First-principles data

Within DFT (r2SCAN), CaAlSiN3 (P21) is found to have a DOS effective mass md* of the conduction band of 1.3 m_0, a conduction band effective density of states Nc at 300 K of 3.7e+19 cm⁻³, a spacing of the two lowest CBs of 0.36 eV, a valence-band hole effective mass of 2.1 m_0, a mh* (DOS) of 3.4 m_0 and an effective density of states for holes at T = 300 K of 1.6e+20 cm⁻³.

Np2ClF5 (Immm) was studied in DFT (r2SCAN), where its DOS effective mass md* of the conduction band equals 17 m_0, its conduction band effective density of states Nc at 300 K equals 1.8e+21 cm⁻³, its separation between the lowest conduction band and the next one of the same spin equals 0.00 eV, its mh* (DOS) equals 31 m_0, its effective density of states for holes at T = 300 K equals 4.4e+21 cm⁻³ and its spacing between the uppermost valence band and the next one of like spin equals 0.00 eV.

Na8Ti5O14 (P-1, triclinic) was studied in DFT (r2SCAN), where its DOS effective mass md* of the conduction band equals 23 m_0, its conduction band effective density of states Nc at 300 K equals 2.8e+21 cm⁻³, its spacing of the two lowest CBs equals 0.00 eV, its mh* (DOS) equals 21 m_0, its effective density of states for holes at T = 300 K equals 2.4e+21 cm⁻³ and its energy separation ΔE to the next valence band equals 0.00 eV.

La2ScSbO7 (Imma) was studied in DFT (r2SCAN), where its DOS effective mass md* of the conduction band equals 0.62 m_0, its conduction band effective density of states Nc at 300 K equals 1.2e+19 cm⁻³, its spacing of the two lowest CBs equals 1.28 eV, its valence-band hole effective mass equals 1.3 m_0, its mh* (DOS) equals 1.7 m_0 and its effective density of states for holes at T = 300 K equals 5.7e+19 cm⁻³.

Y2Cu2O2TeS (P4mm) was studied in DFT (r2SCAN), where its DOS effective mass md* of the conduction band equals 0.47 m_0, its conduction band effective density of states Nc at 300 K equals 8.1e+18 cm⁻³, its spacing of the two lowest CBs equals 1.04 eV, its valence-band hole effective mass equals 0.62 m_0, its mh* (DOS) equals 4.0 m_0 and its effective density of states for holes at T = 300 K equals 2e+20 cm⁻³.

Within r²SCAN+rVV10, C11H16Cl2N2OPd (C2, monoclinic) is found to have a DOS effective mass md* of the conduction band of 4.8 m_0, a conduction band effective density of states Nc at 300 K of 2.7e+20 cm⁻³, a spacing of the two lowest CBs of 0.00 eV, a valence-band hole effective mass of 9.1 m_0, a mh* (DOS) of 9.7 m_0 and an effective density of states for holes at T = 300 K of 7.6e+20 cm⁻³.

BaYInO4 (P21/c, monoclinic) was studied in DFT (r2SCAN), where its DOS effective mass md* of the conduction band equals 0.38 m_0, its conduction band effective density of states Nc at 300 K equals 5.9e+18 cm⁻³, its spacing of the two lowest CBs equals 1.81 eV, its valence-band hole effective mass equals 1.4 m_0, its mh* (DOS) equals 3.2 m_0 and its effective density of states for holes at T = 300 K equals 1.4e+20 cm⁻³.

MgCdSn2P4 (I-4, tetragonal) was studied in r²SCAN+rVV10, where its DOS effective mass md* of the conduction band equals 0.13 m_0, its conduction band effective density of states Nc at 300 K equals 1.2e+18 cm⁻³, its spacing of the two lowest CBs equals 0.48 eV, its valence-band hole effective mass equals 0.55 m_0, its mh* (DOS) equals 0.86 m_0 and its effective density of states for holes at T = 300 K equals 2e+19 cm⁻³.

Within DFT (r2SCAN), Ba2YScO5 (Cmc21) is found to have a DOS effective mass md* of the conduction band of 0.82 m_0, a conduction band effective density of states Nc at 300 K of 1.9e+19 cm⁻³, a spacing of the two lowest CBs of 0.62 eV, a valence-band hole effective mass of 6.3 m_0, a mh* (DOS) of 5.9 m_0 and an effective density of states for holes at T = 300 K of 3.6e+20 cm⁻³.

Within r²SCAN+rVV10, Rb3Ba2NpS6 (C2/m, monoclinic) is found to have a DOS effective mass md* of the conduction band of 4.2 m_0, a conduction band effective density of states Nc at 300 K of 2.1e+20 cm⁻³, a separation between the lowest conduction band and the next one of the same spin of 0.01 eV, a valence-band hole effective mass of 7.1 m_0, a mh* (DOS) of 5.3 m_0 and an effective density of states for holes at T = 300 K of 3e+20 cm⁻³.

Ba2Fe2As4O11 (I4/mcm) was studied in r²SCAN+U, where its DOS effective mass md* of the conduction band equals 15 m_0, its conduction band effective density of states Nc at 300 K equals 1.4e+21 cm⁻³, its separation between the lowest conduction band and the next one of the same spin equals 0.00 eV, its valence-band hole effective mass equals 2.2 m_0, its mh* (DOS) equals 6.5 m_0 and its effective density of states for holes at T = 300 K equals 4.2e+20 cm⁻³.

LaAcO2(O2) (Cm, monoclinic) was studied in DFT (r2SCAN), where its DOS effective mass md* of the conduction band equals 2.1 m_0, its conduction band effective density of states Nc at 300 K equals 7.5e+19 cm⁻³, its spacing of the two lowest CBs equals 0.77 eV, its valence-band hole effective mass equals 3.2 m_0, its mh* (DOS) equals 5.7 m_0 and its effective density of states for holes at T = 300 K equals 3.5e+20 cm⁻³.

Na2YInO4 (P2/m, monoclinic) was studied in DFT (r2SCAN), where its DOS effective mass md* of the conduction band equals 0.35 m_0, its conduction band effective density of states Nc at 300 K equals 5.3e+18 cm⁻³, its spacing of the two lowest CBs equals 2.57 eV, its valence-band hole effective mass equals 4.2 m_0, its mh* (DOS) equals 12 m_0 and its effective density of states for holes at T = 300 K equals 1e+21 cm⁻³.

Within DFT (r2SCAN), AgSnF6 (P-1, triclinic) is found to have a DOS effective mass md* of the conduction band of 17 m_0, a conduction band effective density of states Nc at 300 K of 1.8e+21 cm⁻³, a separation between the lowest conduction band and the next one of the same spin of 3.10 eV, a valence-band hole effective mass of 8.3 m_0, a mh* (DOS) of 8.9 m_0 and an effective density of states for holes at T = 300 K of 6.7e+20 cm⁻³.

Within r²SCAN+rVV10, Rb2NiPt2S4 (Fmmm) is found to have a DOS effective mass md* of the conduction band of 1.8 m_0, a conduction band effective density of states Nc at 300 K of 6.2e+19 cm⁻³, a spacing of the two lowest CBs of 0.83 eV, a valence-band hole effective mass of 1.8 m_0, a mh* (DOS) of 1.6 m_0 and an effective density of states for holes at T = 300 K of 5.3e+19 cm⁻³.

Within DFT (r2SCAN), NaZn2(HPO4)(PO4) (P-1, triclinic) is found to have a DOS effective mass md* of the conduction band of 0.51 m_0, a conduction band effective density of states Nc at 300 K of 9.2e+18 cm⁻³, a spacing of the two lowest CBs of 1.77 eV, a valence-band hole effective mass of 7.4 m_0, a mh* (DOS) of 9.9 m_0 and an effective density of states for holes at T = 300 K of 7.8e+20 cm⁻³.

Within DFT (r2SCAN), Nd2(C2O4)(HPO3)2·4H2O (P-1, triclinic) is found to have a DOS effective mass md* of the conduction band of 15 m_0, a conduction band effective density of states Nc at 300 K of 1.5e+21 cm⁻³, a spacing of the two lowest CBs of 2.09 eV, a valence-band hole effective mass of 18 m_0, a mh* (DOS) of 17 m_0 and an effective density of states for holes at T = 300 K of 1.8e+21 cm⁻³.

Rb2CuPS4 (Fddd, orthorhombic) was studied in r²SCAN+rVV10, where its DOS effective mass md* of the conduction band equals 2.3 m_0, its conduction band effective density of states Nc at 300 K equals 8.8e+19 cm⁻³, its spacing of the two lowest CBs equals 0.18 eV, its valence-band hole effective mass equals 2.1 m_0, its mh* (DOS) equals 3.2 m_0 and its effective density of states for holes at T = 300 K equals 1.4e+20 cm⁻³.

C17H17N3OS (P-1, triclinic) was studied in r²SCAN+rVV10, where its DOS effective mass md* of the conduction band equals 5.7 m_0, its conduction band effective density of states Nc at 300 K equals 3.4e+20 cm⁻³, its spacing of the two lowest CBs equals 0.00 eV, its valence-band hole effective mass equals 9.7 m_0, its mh* (DOS) equals 6.6 m_0 and its effective density of states for holes at T = 300 K equals 4.3e+20 cm⁻³.

TiH2Cl3 (P63/mmc, hexagonal) was studied in r²SCAN+U+rVV10, where its DOS effective mass md* of the conduction band equals 19 m_0, its conduction band effective density of states Nc at 300 K equals 2.2e+21 cm⁻³, its separation between the lowest conduction band and the next one of the same spin equals 0.00 eV, its valence-band hole effective mass equals 2.5 m_0, its mh* (DOS) equals 5.9 m_0 and its effective density of states for holes at T = 300 K equals 3.6e+20 cm⁻³.

spinel CaY2S4 was studied in r²SCAN+rVV10, where its DOS effective mass md* of the conduction band equals 0.88 m_0, its conduction band effective density of states Nc at 300 K equals 2.1e+19 cm⁻³, its spacing of the two lowest CBs equals 0.00 eV, its valence-band hole effective mass equals 2.6 m_0, its mh* (DOS) equals 8.9 m_0 and its effective density of states for holes at T = 300 K equals 6.7e+20 cm⁻³.

TlYBeF6 (P21/m, monoclinic) was studied in DFT (r2SCAN), where its DOS effective mass md* of the conduction band equals 1.6 m_0, its conduction band effective density of states Nc at 300 K equals 5.1e+19 cm⁻³, its spacing of the two lowest CBs equals 0.00 eV, its valence-band hole effective mass equals 3.2 m_0, its mh* (DOS) equals 7.9 m_0 and its effective density of states for holes at T = 300 K equals 5.5e+20 cm⁻³.

Within r²SCAN+rVV10, Cs2SnI4 (I4/mmm, tetragonal) is found to have a DOS effective mass md* of the conduction band of 0.80 m_0, a conduction band effective density of states Nc at 300 K of 1.8e+19 cm⁻³, a spacing of the two lowest CBs of 0.00 eV, a valence-band hole effective mass of 0.12 m_0, a mh* (DOS) of 0.48 m_0 and an effective density of states for holes at T = 300 K of 8.4e+18 cm⁻³.

Tl(NO3)3·3H2O (R-3) was studied in r²SCAN+rVV10, where its DOS effective mass md* of the conduction band equals 1.2 m_0, its conduction band effective density of states Nc at 300 K equals 3.4e+19 cm⁻³, its spacing of the two lowest CBs equals 0.35 eV, its valence-band hole effective mass equals 32 m_0, its mh* (DOS) equals 26 m_0 and its effective density of states for holes at T = 300 K equals 3.3e+21 cm⁻³.

Cs2PdCl2F2 (Cmmm) was studied in r²SCAN+rVV10, where its DOS effective mass md* of the conduction band equals 3.7 m_0, its conduction band effective density of states Nc at 300 K equals 1.8e+20 cm⁻³, its spacing of the two lowest CBs equals 2.94 eV, its valence-band hole effective mass equals 5.4 m_0, its mh* (DOS) equals 6.2 m_0 and its effective density of states for holes at T = 300 K equals 3.8e+20 cm⁻³.

Within r²SCAN+rVV10, Rb3LaTb2Se6 (C2/m, monoclinic) is found to have a DOS effective mass md* of the conduction band of 1.3 m_0, a conduction band effective density of states Nc at 300 K of 3.9e+19 cm⁻³, a spacing of the two lowest CBs of 0.28 eV, a valence-band hole effective mass of 0.86 m_0, a mh* (DOS) of 1.6 m_0 and an effective density of states for holes at T = 300 K of 4.9e+19 cm⁻³.

Cs2(N3)Cl (P4/mbm) was studied in r²SCAN+rVV10, where its DOS effective mass md* of the conduction band equals 0.75 m_0, its conduction band effective density of states Nc at 300 K equals 1.6e+19 cm⁻³, its spacing of the two lowest CBs equals 0.23 eV, its valence-band hole effective mass equals 3.0 m_0, its mh* (DOS) equals 4.7 m_0 and its effective density of states for holes at T = 300 K equals 2.5e+20 cm⁻³.

Within r²SCAN+U+rVV10, RbCdCrBr6 (P312, trigonal) is found to have a DOS effective mass md* of the conduction band of 7.9 m_0, a conduction band effective density of states Nc at 300 K of 5.6e+20 cm⁻³, a separation between the lowest conduction band and the next one of the same spin of 0.02 eV, an E_CBM(opposite spin) − E_CBM of 1.32 eV, a valence-band hole effective mass of 6.6 m_0 and a mh* (DOS) of 18 m_0.

SnIBr (P3m1) was studied in r²SCAN+rVV10, where its DOS effective mass md* of the conduction band equals 0.45 m_0, its conduction band effective density of states Nc at 300 K equals 7.7e+18 cm⁻³, its spacing of the two lowest CBs equals 1.02 eV, its valence-band hole effective mass equals 1.0 m_0, its mh* (DOS) equals 2.2 m_0 and its effective density of states for holes at T = 300 K equals 8.2e+19 cm⁻³.

VSF3 (P21/c, monoclinic) was studied in r²SCAN+U, where its DOS effective mass md* of the conduction band equals 14 m_0, its conduction band effective density of states Nc at 300 K equals 1.3e+21 cm⁻³, its separation between the lowest conduction band and the next one of the same spin equals 0.00 eV, its valence-band hole effective mass equals 39 m_0, its mh* (DOS) equals 28 m_0 and its effective density of states for holes at T = 300 K equals 3.7e+21 cm⁻³.

Within r²SCAN+U, YMoF6 (R-3) is found to have a DOS effective mass md* of the conduction band of 3.6 m_0, a conduction band effective density of states Nc at 300 K of 1.7e+20 cm⁻³, a separation between the lowest conduction band and the next one of the same spin of 0.00 eV, a valence-band hole effective mass of 20 m_0, a mh* (DOS) of 30 m_0 and an effective density of states for holes at T = 300 K of 4.1e+21 cm⁻³.

Within r²SCAN+rVV10, α-K2Te2 is found to have a DOS effective mass md* of the conduction band of 1.2 m_0, a conduction band effective density of states Nc at 300 K of 3.3e+19 cm⁻³, a spacing of the two lowest CBs of 0.02 eV, a valence-band hole effective mass of 1.2 m_0, a mh* (DOS) of 2.1 m_0 and an effective density of states for holes at T = 300 K of 7.6e+19 cm⁻³.